When the band of the antisymmetric Ga-O stretch of O bonded to three Ga and Zn (mixed with the Zn-O stretch of O bonded to three Ga and Zn; one mode per cell) at the reacting site before the step O-GaMe2* + H2O → O-GaMe(OH)* + CH4 (earlier: GaMe3 binds at O-H and loses Me as CH4) on amorphous InGaZnO4 with 6.9 OH per nm² (1.2 nm² cell) is calculated with r²SCAN+rVV10 (remark: such values missed their lab check in r2SCAN+rVV10; one small patch, and a learned potential made the glass; less sure, as it couples to atoms that were held), the harmonic vibrational frequency is 577 cm⁻¹ and the harmonic wavenumber after deuteration (H → D) is 553 cm⁻¹. We ran HSE06 at r²SCAN's lattice on the vacancy–Si complex (V_Ga–Si_Ga) in hexagonal GaN (charge 0, C1 symmetry, local vibrational mode: the 3rd highest of 7, mainly a stretch of N-Si) (remark: the ground state's spin is unsure; may lie within the host's longitudinal optical band) and found that its harmonic frequency is 774 cm⁻¹. When the band of the rock of CH3 bonded to Mo and Si (mixed with the rock of CH3 bonded to Si; the highest in wavenumber of 3 such; one mode per cell) at the reacting site before the step Cl* + SiMe3* → SiMe3Cl (earlier: SiMe3Cl dissociates at its bond to Cl) on adsorbate-free Mo(110) (1.1 nm² supercell) is calculated with rev-vdW-DF2 (remark: such values missed their lab check in r2SCAN+rVV10), the harmonic vibrational frequency is 827 cm⁻¹. We ran r²SCAN on the Li–Si complex (Li_i–Si_Ge) in diamond-cubic Ge (at the measured lattice, charge +1, C2v symmetry, local vibrational mode: the 5th highest of 6, shared by the defect's Si and Li) and found that its harmonic frequency is 358 cm⁻¹, its harmonic wavenumber ν̃ of the ⁶Li-labeled defect (⁶Li replacing ⁷Li) is 366 cm⁻¹ and its harmonic vibrational frequency with silicon-30 substituted for the defect's silicon-28 atom is 353 cm⁻¹. When the band of the symmetric Rh-Al stretch of Al bonded to two C and three Rh (mixed with the motion of the slab's own bonds; one mode per cell) at the reacting site after the step AlMe3 → AlMe2* + Me* on bare Rh(111) (1.0 nm² cell) is calculated with PBEsol (remark: such values missed their lab check in r2SCAN+rVV10; the product may have lower forms), the harmonic vibrational frequency is 304 cm⁻¹. We ran PBEsol on the band of the Al-N stretch of NH bonded to Al and Mo (mixed with the Mo-N stretch of NH bonded to Al and Mo; one mode per cell) at the reacting site after the step N-H* + MoO2Cl2 → N-MoO2Cl* + HCl on AlN(10-10) surface with each top-layer Al capped by one NH2 and each top-layer N by one H (0.9 nm² supercell) (remark: the product may have lower forms) and found that its harmonic vibrational frequency is 791 cm⁻¹. We ran HSE06 at r²SCAN's lattice on the Si–O complex (Si_In–O_P) in zinc-blende InP in F-43m, No. 216 (charge 0, Cs symmetry, local vibrational mode: the 2nd highest of 8, an asymmetric P-Si-P stretch) and found that its vibrational wavenumber in the harmonic approximation using a cell with 64 sites and a single k point is 451 cm⁻¹. When the band of the Si-O stretch of OH bonded to Si (2 modes per cell) at the reacting site before the step O-H* + HfCl4 → O-HfCl3* + HCl on α-quartz SiO2(0001) (9.7 geminal silanols nm⁻²) (1.4 nm² supercell) is calculated with rev-vdW-DF2 (remark: such values missed their lab check in r2SCAN+rVV10), the intensity-weighted band center in the harmonic approximation is 912 cm⁻¹. We ran rev-vdW-DF2 on the band of the antisymmetric N-H stretch of weakly hydrogen-bonded NH2 bonded to two Hf (2 modes per cell) at the reacting site after the step N-H* + HfCl4 → N-HfCl3* + HCl on aminated monoclinic HfO2(001) covered with bridging NH2 (3.8 per nm²) and bridging OH (3.8 per nm²) (1.1 nm² supercell) (remark: such values missed their lab check in r2SCAN+rVV10; the product may have lower forms) and found that its intensity-weighted band center in the harmonic approximation is 3420 cm⁻¹. When the band of the Si-H stretch of SiH bonded to three Si (one mode per cell) beside the reacting site before the step H2O(g) → OH* + H* (at the two atoms of one dimer (bare Si and bare Ge)) on otherwise H-covered Si(001)-2×1 (2.4 nm² cell) is calculated with rev-vdW-DF2, the harmonic vibrational frequency is 2081 cm⁻¹. When the band of the rock of CH2 bonded to two C (mixed with the bend of CH bonded to two C and Ru; the lower in wavenumber of 2 such; one mode per cell) at the reacting site after the step Ru(chd)(CO)3 → Ru(chd)(CO)2* + CO (chd = 1,3-cyclohexadiene) on β-Si3N4(0001) surface terminated with 6.0 NH2 and 6.0 NH per nm² (1.5 nm² supercell) is calculated with PBEsol (remark: such values missed their lab check in r2SCAN+rVV10; the product may have lower forms), the harmonic vibrational frequency is 779 cm⁻¹. We ran PBEsol on the band of the Al-O stretch of OH bonded to two Al and Hf (mixed with the Al-O stretch of OH bonded to two Al; one mode per cell) at the reacting site after the step O-H* + O-Hf(OH)3* → (O)2Hf(OH)2* + H2O (earlier: HfCl4 binds at O-H and loses Cl as HCl, then H2O replaces the grafted group's Cl with OH, releasing HCl (three times)) on hydroxylated α-Al2O3(0001), with 15.3 bridging OH per nm² (1.4 nm² cell) (remark: such values missed their lab check in r2SCAN+rVV10; the product may have lower forms; less sure, as it couples to atoms that were held) and found that its harmonic vibrational frequency is 642 cm⁻¹.